{"compound": "Pt₃Ca₂O₈", "space_group": "R3̄m, No. 166", "system": "free holes", "method": "r²SCAN + spin-orbit coupling", "remark": "The undoped crystal's own electrons and holes change the coefficient by 10 μV/K or more up to 10¹⁸ per cm³ at 900 K, and the second set's often at heavier doping and lower temperature too. Those values hang on the gap, and on giving electrons and holes the same relaxation time. r2SCAN usually makes a gap too narrow. HSE06 gives these bands a gap of 2.98 eV", "thermoelectric power at 600 K and a carrier density of 1e+18 cm⁻³ [μV K⁻¹]": 731, "thermoelectric power at 600 K and a carrier density of 1e+19 cm⁻³ [μV K⁻¹]": 532, "thermoelectric power at 600 K and a carrier density of 1e+20 cm⁻³ [μV K⁻¹]": 335, "thermoelectric power at 600 K and a carrier density of 1e+21 cm⁻³ [μV K⁻¹]": 147}